Ge₂Ir₂La (space group No. 129), after r2SCAN structural relaxation | r²SCAN + Boltzmann transport with a constant mean free path (remark: this method missed its lab check; a component's sign depends on the scattering that is assumed; so anisotropic that a polycrystal's value can lie far from the mean) | initial slope dρ_H/dB of the ordinary Hall resistivity for B ∥ a at 295 K (negative if electron-like) 4.82 ×10⁻¹⁰ m³/C | initial slope dρ_H/dB of the ordinary Hall resistivity at 295 K for B ∥ c (negative if electron-like) 0.593 ×10⁻¹⁰ m³/C | orientationally averaged weak-field ordinary Hall coefficient at 295 K 3.41 ×10⁻¹⁰ m³/C
L12 Al3Sc (space group Pm-3m), r2SCAN structure | LAK + Boltzmann transport with a constant mean free path (remark: the same calculation in r2SCAN missed its lab check) | ordinary low-field Hall coefficient R_H at 295 K (negative for electrons) -0.231 ×10⁻¹⁰ m³/C
BiLa₂O₂ (space group No. 139), after r2SCAN structural relaxation | r²SCAN + Boltzmann transport with a constant relaxation time (remark: this method missed its lab check on Hall coefficients for a constant mean free path; so anisotropic that a polycrystal's value can lie far from the mean; numerically unsure, as it hardly conducts in one direction) | initial slope dρ_H/dB of the ordinary Hall resistivity for B ∥ a at 295 K (negative if electron-like) 14.2 ×10⁻¹⁰ m³/C | initial slope dρ_H/dB of the ordinary Hall resistivity at 295 K for B ∥ c (negative if electron-like) 0.289 ×10⁻¹⁰ m³/C | orientationally averaged weak-field ordinary Hall coefficient at 295 K 9.58 ×10⁻¹⁰ m³/C
GePt₃ (space group No. 140), after r2SCAN structural relaxation | HSE06 + Boltzmann transport with a constant relaxation time (remark: the same calculation in r2SCAN missed its lab check on Hall coefficients for a constant mean free path; the lattice has imaginary phonons at 295 K in one or more functionals) | initial slope dρ_H/dB of the ordinary Hall resistivity for B ∥ a at 295 K (negative if electron-like) 10.3 ×10⁻¹⁰ m³/C | initial slope dρ_H/dB of the ordinary Hall resistivity at 295 K for B ∥ c (negative if electron-like) -48.8 ×10⁻¹⁰ m³/C | orientationally averaged weak-field ordinary Hall coefficient at 295 K -9.37 ×10⁻¹⁰ m³/C